Calculated properties

4H-carborundum in P6<sub>3</sub>mc, C-site Mg (Mg<sub>C</sub>), 4H polytype, quasi-cubic (k) C site, neutral, Mg relaxed off the site, like an interstitial beside a vacancy, 1e20 defects/cm³
functional: HSE06 (partly with r2SCAN force constants) + T-matrix and Boltzmann transport
remark: the same calculation in r2SCAN missed its lab check; from a small supercell, whose images affect the defect strongly
avg. phonon-defect relaxation rate 1/τ<sub>def</sub> (f = 2 THz): 0.69 ns⁻¹
avg. phonon-defect relaxation rate 1/τ<sub>def</sub> (f = 3 THz): 4.5 ns⁻¹
avg. phonon-defect relaxation rate 1/τ<sub>def</sub> (f = 4 THz): 22 ns⁻¹
avg. phonon-defect relaxation rate 1/τ<sub>def</sub> (f = 6 THz): 270 ns⁻¹
avg. phonon-defect relaxation rate 1/τ<sub>def</sub> (f = 8 THz): 230 ns⁻¹
avg. phonon-defect relaxation rate 1/τ<sub>def</sub> (f = 12 THz): 220 ns⁻¹